First-principles data

ordered W$_{0.5}$Mo$_{0.5}$S$_{2}$ (C2/m), 2D sheet, 1 layer
functional: PBE0@PBE
calculated E$_{g}$ (direct): 3.027 eV
experimental value: bulk W0.5Mo0.5S2 (alloy, P63/mmc): smallest direct gap 1.86 eV (300 K, A exciton transition energy, exciton binding not added)

ordered Ge$_{1.5}$Si$_{1.5}$N$_{4}$ (Pm), aluminum at the silicon position (site 3 of 3), 1 in 6
functional: revPBE+D3(BJ)
remark: doubtful: the moment doesn't fit the electron count, so bands are partly filled on this k-mesh
calculated maximum bandgap in the neighbourhood of the Fermi energy: 3.090 eV
calculated energy gap between occupied and unoccupied states: 0.000 eV

diindium trisulfide (In$_{2}$S$_{3}$) (R$\bar{3}$c), (0001) surface plane, 11.7 Å film
functional: DFT (LDA)
valence band maximum below the vacuum level: 6.88 eV

ordered Mg$_{0.5}$Zn$_{0.5}$O (P3m1), (11$\bar{2}$0) surface plane, 8.2 Å film
functional: HSE06@PBE
valence band maximum below the vacuum level: 7.21 eV

Al1 W3 (Immm)
functional: PW91
calculated band-gap energy: 0.00 eV

CaBeZnGe2 (P4/nmm)
functional: DFT (LDA)
average volume per atom: 16.2 A^3/atom

Au1 Cu1 Sn2 (Pnnm), (001) surface plane, 6.5 Å film
functional: MACE-MPA-0 (machine-learned potential)
surface energy σ: 0.63 J m-2

Mo1 S1 Se1 (P$\bar{3}$m1), 2D sheet, 3 layers
functional: DFT-PBEsol
remark: doubtful
valence band maximum below the vacuum level: 4.54 eV

SiGe7 (Amm2), Ga substituting for Ge (site 4 of 5), 1 in 28
functional: DFT (LDA)
remark: doubtful: it includes the strain energy of another functional's geometry
ΔE$_{sub}$: 0.08 eV

WSeTe (P-6m2), I substituting for Se, 1 in 8
functional: PBE+D3(BJ)
ΔE$_{sub}$: 1.63 eV

Pd3 Rb2 Se4 (Fddd), (010) surface plane, 5.7 Å film
functional: DFT-PBE
electron work function: 3.53 eV

SnSiO4 (Pc), (010) surface, 16.0 Å film
functional: DFT-r2SCAN
remark: doubtful: it includes the strain energy of another functional's geometry
surface energy σ: 0.82 J m-2

CdZnSeTe (R3m), (11-20) surface, 8.6 Å film
functional: rev-vdW-DF2+U
valence band maximum below the vacuum level: 5.70 eV

HfSnS2Se2 (Pm), sheet, 2 layers
functional: SevenNet-0+D3(BJ) (machine-learned potential)
cleavage energy E$_{cl}$: 0.35 J m-2

ordered Cd$_{0.75}$Hg$_{0.25}$S (Amm2), aluminum at the mercury position, 1 in 4
functional: DFT-r2SCAN
a: 4.185 Å
unit-cell edge length b: 8.308 Å
unit-cell parameter c: 11.69 Å
average bond length at the dopant site (4 nearest neighbors): 2.277 Å
volume change per atom: -0.876 %

TiNbGe4 (F222), (110) surface, 6.5 Å film
functional: DFT-r2SCAN
remark: doubtful: it includes the strain energy of another functional's geometry
surface energy σ: 1.39 J m-2